Calculated properties

HSE06+D3(BJ) predicts that InGa3Sb4 (P-43m) (remark: doubtful: it includes the strain energy of another functional's geometry) has an energy of mixing from InSb and GaSb in the F-43m structure of 14.76 meV/atom. LDA (VWN) predicts that In3GaSb4 (P-43m) (remark: doubtful: it includes the strain energy of another functional's geometry) has an energy of mixing from InSb and GaSb in the F-43m structure of 9.934 meV/atom.